Computed values

Compound; Space group; Theory; Result
Y6Co2Ag; Immm; DFT-r2SCAN; atomic volume 25.0 Å³ per atom
AlKP2S6; Fdd2; r2SCAN+rVV10; "hole eff. mass (c direction) 1.9 m0; hole eff. mass (b direction) 3.1 m0; hole effective mass along [100] 5.7 m0"
CoScSi3; Cmmm; DFT-r2SCAN; atomic volume 15.1 Å³ per atom
Zr2Cu2Al3; Cmcm; DFT-r2SCAN; formation enthalpy -0.41 eV per atom
Na2O6PbTe; Pnn2; r2SCAN+SOC; "VB spin splitting 3 meV; magnitude of the conduction-band spin splitting 0.00 meV"
KCu4MgV3O13; P21/m; r2SCAN+U; "average Bader charge of K 0.88 e; average Bader charge of Cu 1.26 e; average Bader charge of Mg 1.77 e; average Bader charge of V 2.28 e; average Bader charge of O -1.12 e"
Zr4IrCu3; R-3m; DFT-r2SCAN; formation enthalpy -0.36 eV per atom
Cu10Fe2S13Sb4; I-42m; r2SCAN shifted to the HSE06 gap; "long-wavelength limit of the optical refractive index n∞ 3.35; high-frequency relative permittivity 11.2; n(589 nm) 3.94; zero-frequency electronic birefringence Δn(0) 0.150; birefringence value (Δn) at λ = 589 nm 0.225; absorption threshold for vertical transitions at α = 1 μm⁻¹ 1.49 eV"
Nb7O9Sr; P4/mmm; DFT-r2SCAN; atomic volume 12.7 Å³ per atom
Rb2P3; Fmmm; r2SCAN+SOC; "VB spin splitting 0.00 meV; valence-band spin-splitting coefficient α 0.00 eV Å; magnitude of the conduction-band spin splitting 0.00 meV; k-linear conduction-band spin-splitting coefficient 0.00 eV Å"
Fe2Na4O12P3; R-3c; r2SCAN+U; "largest local spin moment inside an integration sphere 3.79 μB; E(best non-AM order) − E(best AM order) -43 meV per magnetic atom"
CsLiPbS2; C2/m; r2SCAN+rVV10 shifted to the HSE06 gap; "refractive index at 589 nm at 34° to the c axis 2.31; nb(589 nm) 2.37; index of refraction at 34° to the a-axis for a wavelength of 589 nm 2.39"